Simulation summary

* rutile GeO$_{2}$ (P42/mnm) with Mo at 4.17% of the Ge positions and a dopant density of 1.5 × 10²¹ /cm³, periodically repeated neutral dopants, lattice constants fixed at the undoped r2SCAN values, no SOC: r2SCAN (remark: not checked against measurements; one dopant per cell can't show mixed charge states) ratio of free-carrier concentration in the host bands to dopant concentration 0.00
* exchange reaction NbHF$_{4}$(g) + AlH$_{3}$(g) → NbH$_{2}$F$_{3}$(g) + AlH$_{2}$F(g): r²SCAN-D4//ωB97X-D3(BJ) (remark: not checked against measurements) reaction enthalpy ΔH$_{r}$ (298 K) -6.9 kJ/mol
* monolayer MgCl$_{2}$ on monolayer PtS$_{2}$ in antiparallel AbC BaC stacking, stacking written from the bottom layer up, anion sites capitalized, lattice mismatch fully accommodated by strain: HSE06-D3(BJ) on r²SCAN+rVV10 geometries (remark: not checked against measurements; sensitive to the layer spacing, which this method didn't relax) relative stacking energy (AbC AcB set to zero) 3.68 meV per unit cell
* gallium(III) nitride, scandium-nitrogen pair (Sc$_{Ga}$–N$_{i}$), charge 0, spin 1/2, about C1 symmetry, nucleus: N with 1 N at 1.34 Å, 2 Ga at 1.92 to 1.95 Å and 1 Sc at 2.16 Å, part of the defect, 1.34 Å from the atom with the most spin: DD-PBE0 on HSE06 geometries isotropic hyperfine parameter A$_{iso}$ of ¹⁴N 4.28 MHz, nitrogen-14 anisotropic hyperfine parameter (A∥ − a)/2 12.6 MHz, ¹⁴N nuclear quadrupole coupling constant -3.79 MHz, local spin population from Voronoi analysis 0.220 electrons
* (-111) facet of monoclinic HfO$_{2}$ hydroxylated to 2.3 terminal and 2.3 bridging OH sites per nm², band of the O-H stretch of OH bonded to Hf (one mode per cell) at the reacting site after the step O-H* + O-Hf(OH)3* → (O)2Hf(OH)2* + H2O (earlier: HfCl4 binds at O-H and loses Cl as HCl, then H2O replaces the grafted group's Cl with OH, releasing HCl (three times)), 1.3 nm² surface cell: rev-vdW-DF2 (remark: not checked against measurements; the product may have lower forms) infrared intensity per cell for polarization perpendicular to the surface 86 km/mol
* ordered In$_{0.25}$Al$_{0.75}$P (space group P-43m), aluminum-site lithium, ordered structure, atoms exchanged with the bulk elements: HSE06 (remark: not checked against measurements) defect formation energy ΔH$_{D}$,q (q = -2, E$_{F}$ = E$_{V}$) 4.38 eV
* Ir(100) with adsorbed Ir(CH$_{2}$CHCH$_{2}$): rev-vdW-DF2 minimum Ir-Ir bond length between adsorbate and surface 2.49 Å, nearest surface Ir distance from adsorbate C 2.14 Å, intra-adsorbate C–H bond length 1.10 Å, d(C–C) in the adsorbate 1.49 Å, intra-adsorbate Ir–C bond length 2.06 Å
* low-density amorphous structure of InGaZnO$_{4}$ at 5.53 grams per cubic centimetre, Ga atom (bonded to 4 O; 3.24 Å from the defect) at interstitial H (charge -1; as H on metal; nearest metals Ga at 1.5 Å, Ga at 2.7 Å, Ga at 2.8 Å, Ga at 3.2 Å and Zn at 3.3 Å): HSE06 on r²SCAN geometries (remark: such values missed their lab check; a learned potential made the glass; usually not the lowest form at this charge; includes a lasting rearrangement of the glass) ⁷¹Ga quadrupolar coupling constant C_Q 17.2 MHz
* rutile TiO2 with 1 Mg for Ti and 1 O vacancy in 8 formula units, lowest arrangement found, (101) film clamped to the lattice of SnO2, space group P1, the ideal rutile cell's axes: PBEsol (remark: not checked against measurements; for one orientation of the dopants; the film keeps a shear from its dopants' order) unit cell parameter a 4.747 Å, length of lattice vector b 4.770 Å, lattice parameter c 2.954 Å
* hydroxylated monoclinic ZrO$_{2}$ (-111) facet with 4.5 μ-OH groups per nm², surface Zr atom (bonded to 6 O, and to F of the adsorbate; 1.6 Å below the adsorbate-free surface's top heavy atom) beside intact adsorbed SF6, adsorbate coverage of 0.75 per nm²: r²SCAN on r²SCAN+rVV10 geometries Bader atomic charge q(Zr) in the electronic ground state 2.63 e, Bader charge on core-ionised Zr, counting the hole's positive charge 2.69 e
* amorphous In-Ga-Zn oxide (In:Ga:Zn = 1:1:4), Zn atom (bonded to 4 O at 1.94 to 2.10 Å), defect-free, quenched sample 5: r²SCAN with semicore states (remark: such values missed their lab check; a learned potential made the glass) ⁶⁷Zn quadrupole coupling constant (C_Q) 31.3 MHz
* amorphous gallium-zinc oxide (5:1 Ga:Zn), O atom (bonded to 2 Ga and 1 Zn; 2.51 Å from the defect) at interstitial H (charge -1; as H on metal; nearest metals Zn at 1.7 Å, Ga at 1.7 Å, Zn at 2.5 Å, Ga at 2.9 Å and Ga at 3.1 Å): r2SCAN (remark: such values missed their lab check; a learned potential made the glass; usually not the lowest form at this charge) ¹⁷O NMR quadrupolar coupling parameter C_Q 4.74 MHz, electric field gradient asymmetry parameter 0.55